Computed values

tetragonal Co8RhS8 (space group I4/mmm, tetragonal), Mn-for-Co substitution, 1/16 substitution by LDA => density of states within about 0.4 eV of the Fermi energy 0.525 states/eV per atom, spin polarisation in the vicinity of the Fermi level -8.93 %, net spin magnetization integrated over the cell 1.789 Bohr magnetons, highest spin moment of any atom 2.293 Bohr magnetons